{"formula": "scandium gallium aluminum oxide Sc2GaAlO6", "sg": "Cm, No. 8", "xc": "DFT (r2SCAN)", "remark": "doubtful: a label or description may not fit the structure that was computed", "mean distance from the Sc site to its first shell of neighbours [Å]": 2.077}
{"formula": "HfSiC2", "sg": "R3m, No. 160", "xc": "DFT (PBE)", "density [g/cm³]": 7.201, "mean distance to the nearest neighbour [Å]": 1.976, "lattice constant a [Å]": 3.311, "lattice constant c [Å]": 16.80, "mean distance from the Hf site to its 4 nearest neighbours [Å]": 2.139}
{"formula": "scandium gallium nitride ScGaN2", "sg": "P3m1, No. 156", "case": "on the lattice of ScAlN2", "xc": "DFT (PBEsol)", "mean distance to the nearest neighbour [Å]": 1.960, "mean distance from the Ga site to its 4 nearest neighbours [Å]": 1.970}
{"formula": "gold nickel fluoride Au2NiF5", "sg": "Cmcm, No. 63", "xc": "PBE+U", "magnetic moment [μB/atom]": 0.0}
{"formula": "Sc2GeHfO7", "sg": "Cm, No. 8", "xc": "B3LYP", "computed smallest direct gap [eV]": 6.699}
{"formula": "HfTa4C2N3", "sg": "R3m, No. 160", "case": "at 8 GPa", "xc": "DFT-LDA", "density of states within about 0.2 eV of the Fermi level [states/eV per atom]": 0.288}
{"formula": "CdZn3S2Se2", "sg": "P3m1", "case": "at 6 GPa", "xc": "Stillinger-Weber (force field)", "volume [Å³/atom]": 21}
{"formula": "ilmenite CdSnO3", "sg": "R-3, No. 148", "xc": "MACE-MPA-0+D3(BJ) (machine-learned potential)", "energy relative to the C2/m structure [meV/atom]": -100.2}
{"formula": "Bi2TeO6", "sg": "Cmce, No. 64", "xc": "DFT (PBEsol)", "hole mass (harmonic mean over directions) [m_e]": 2.429}
{"formula": "1T-NiTe2", "sg": "P-3m1, No. 164", "xc": "DFT-LDA", "remark": "without LO-TO splitting", "highest zone-center phonon [cm-1]": 226}
{"formula": "PbGe2SnTe5", "sg": "P3m1", "case": "at 0.5 GPa", "xc": "rev-vdW-DF2", "lattice constant a [Å]": 4.252, "density [g/cm³]": 6.882, "mean distance to the nearest neighbour [Å]": 2.951, "shortest distance from Te to its first shell of neighbours [Å]": 2.872, "change in volume [%]": -1.423}
{"formula": "yttrium scandium nitride YSc6N7", "sg": "C2/m, No. 12", "case": "+1% biaxial strain in the (010) plane", "xc": "MACE-MPA-0+D3(BJ) (machine-learned potential)", "energy relative to the unstrained cell [meV/atom]": 3.283, "mean in-plane stress, positive in tension [GPa]": 4.413}
{"formula": "HfAl2 intermetallic", "sg": "Fd-3m, No. 227", "xc": "PET-OMat-S (machine-learned potential)", "bulk modulus [GPa]": 119}
{"formula": "Ag2CuSn intermetallic", "sg": "P-6m2, No. 187", "case": "on the lattice of Pd2CuSn", "xc": "DFT (PBE)", "computed band gap [eV]": 0.0}
{"formula": "cobalt palladium nickel germanide Co2Pd3Ni3Ge8", "sg": "Pm, No. 6", "xc": "SevenNet-0 (machine-learned potential)", "formation energy [eV/atom]": -0.3}
{"formula": "hafnium tungsten oxide HfWO5", "sg": "C2/m, No. 12", "case": "Cm order with 86% unlike pairs", "xc": "DFT (PBE)", "remark": "doubtful", "electron effective mass [m_e]": 0.51}